Computed values

Compound, System, Method, Remark, Result
low-density a-InGaZnO4 (ρ = 5.53 g/cm³), "H atom (neighbours Ga at 1.67 Å (which has 4 O), Ga at 1.97 Å (4 O); nearest O at 2.48 and 2.58 Å) at interstitial H (charge -1; as H on metal; nearest metals Ga at 1.7 Å, Ga at 2.0 Å, Zn at 2.9 Å, Ga at 2.9 Å and Ga at 3.4 Å)", r2SCAN, "such values missed their lab check, which had only other elements; a learned potential made the glass; usually not the lowest form at this charge; includes a lasting rearrangement of the glass", quadrupole coupling C_Q of ²H 0.068 MHz; field-gradient asymmetry η 0.02
reaction Ir(EtCp)(chd)(g) + 13 NH3(g) → Ir(s) + 13 HCN(g) + 43/2 H2(g), "chd: 1,3-cyclohexadiene", ωB97M(2) with measured sublimation enthalpies, the same calculation in ωB97M-V missed its lab check, reaction enthalpy at 298 K 23.37 eV
the gas-phase ion-pair formation e⁻ + BCl2(NMe3) → BCl(NMe3)⁺ + Cl⁻ + e⁻, -, B2GP-PLYP-D3(BJ)//ωB97X-D3(BJ), not checked against measurements, thermochemical threshold energy at 0 K 6.74 eV
gas-phase ion-pair dissociation e⁻ + MoO2ClI → MoO2I⁺ + Cl⁻ + e⁻, -, CCSD(T)//ωB97X-D3(BJ), not checked against measurements; some of this molecule's thresholds have a large triples correction, thermochemical threshold energy at 0 K 9.59 eV
bare GaN(10-10), "surface N atom (bonded to 3 Ga, and to C of the adsorbate; 0.1 Å above the adsorbate-free surface's top heavy atom) beside reacted InMe3 (split into CH3In (on Ga and N), CH3 (on N) and CH3 (on Ga)), coverage 1.01 per nm²", r2SCAN on r2SCAN+rVV10 geometries, other products may be lower, "Bader charge of N (ground state) -1.40 e; Bader charge of N (with the core hole, counting its charge) -1.25 e"
"Rh(CH2CHCH2)2* → Rh(CH2CHCH2)* + CH2CHCH2* over the Si-terminated (011) facet of RhSi (MnP-type structure, b < a < c)", -, rev-vdW-DF2, this method puts whole depositions too far uphill, reaction energy (each species adsorbed separately) -0.46 eV
"O-Ru(PhEt)(Et-chd·H)* on a-TiO2 (4.1 OH per nm²), formed by reaction of Ru(PhEt)(Et-chd) with O-H*", "reaction Ru(PhEt)(Et-chd·H)* + H2 → RuH(PhEt)* + Et-chd·H2, 1.46 nm² cell", optB88-vdW//r2SCAN+rVV10, not checked against measurements; one patch of a glass that a learned potential made; the precursor's own reaction is doubtful, "reaction energy (from the separated reactants to the adsorbed products) -0.08 eV; reaction energy (from the separated reactants to the separated products) 0.74 eV; reaction energy (from the separated reactants to the separated products, with the surface annealed) 0.33 eV; desorption energy of the gaseous product 0.82 eV"
zinc-blende AlP, "magnesium interstitial defect (Mg(i)), with the pure elements as reservoirs", HSE06, a lower state may be missing; not checked against measurements, formation energy with Fermi level in mid gap 1.05 eV; most stable charge with Fermi level in mid gap 2 e; formation energy with Fermi level at valence band top (charge +2) -1.24 eV